Task: estimate the DFT (r2SCAN) result for Sn₂MnHf₅ (I4/mcm, no. 140).
Answer: ΔHf -0.34 eV/atom

Q: What does r²SCAN+U give for CrSi4O10 (P-1)?
A: The ΔHf is -2.82 eV/atom.

Task: estimate the r²SCAN+rVV10 result for La8SiSb5 (I-4).
Answer: ΔHf -1.24 eV/atom

Task: estimate the DFT (r2SCAN) result for Sc2ZrSnC (P4/mmm).
Answer: ΔHf -0.81 eV/atom

Task: estimate the r²SCAN+U result for Mn₈O₁₃F₃ (P1, no. 1).
Answer: ΔHf -1.99 eV/atom

Task: estimate the DFT (r2SCAN) result for Rb2KNpF6 (P21/c).
Answer: ΔHf -3.40 eV/atom

Task: estimate the r²SCAN+rVV10 result for Pd₂La₂Te (P4/mbm, no. 127).
Answer: ΔHf -1.15 eV/atom

Task: estimate the r²SCAN+rVV10 result for Sn₂CuAgSe₄ (Fmm2, no. 42).
Answer: ΔHf -0.27 eV/atom

Task: estimate the r²SCAN+rVV10 result for MgLaCsBr₆ (P-31c, no. 163).
Answer: ΔHf -1.99 eV/atom

Task: estimate the DFT (r2SCAN) result for AlCoCe (C2/m, no. 12).
Answer: ΔHf -0.47 eV/atom

Task: estimate the DFT (r2SCAN) result for InAuNiSc (F-43m, no. 216).
Answer: ΔHf -0.51 eV/atom

Q: What does r²SCAN+rVV10 give for DyGdCCl₂ (P3m1, no. 156)?
A: The ΔHf is -1.82 eV/atom.

Q: What does DFT (r2SCAN) give for CuSr₂P₂ (C2/m, no. 12)?
A: The ΔHf is -1.02 eV/atom.

Q: What does DFT (r2SCAN) give for MgPd4PtSb (P4/mmm)?
A: The ΔHf is -0.52 eV/atom.

Task: estimate the r²SCAN+rVV10 result for C4H5N3O5 (P-1).
Answer: ΔHf -0.51 eV/atom

Task: estimate the DFT (r2SCAN) result for MgCo4Ga11 (P2/m).
Answer: ΔHf -0.20 eV/atom

Q: What does r²SCAN+U give for VTiCa₂O₆ (P2₁/m, no. 11)?
A: The ΔHf is -3.19 eV/atom.

Q: What does DFT (r2SCAN) give for NbHfSr₂O₆ (Fm-3m, no. 225)?
A: The ΔHf is -3.32 eV/atom.

Q: What does DFT (r2SCAN) give for Al₂Zn₂Ca (I4/mmm, no. 139)?
A: The ΔHf is -0.34 eV/atom.

Q: What does r²SCAN+U give for FeCs₃O₄ (Imm2, no. 44)?
A: The ΔHf is -1.47 eV/atom.

Q: What does r²SCAN+rVV10 give for Ga₂InRbBr₈ (P-3, no. 147)?
A: The ΔHf is -1.11 eV/atom.

Q: What does r²SCAN+rVV10 give for GaInBr₃ (P2₁/c, no. 14)?
A: The ΔHf is -0.83 eV/atom.

Q: What does r²SCAN+rVV10 give for AuPdSr₄ (C2/c, no. 15)?
A: The ΔHf is -0.43 eV/atom.

Task: estimate the r²SCAN+rVV10 result for RuTl₂Br₂Cl₄ (C2/m, no. 12).
Answer: ΔHf -0.94 eV/atom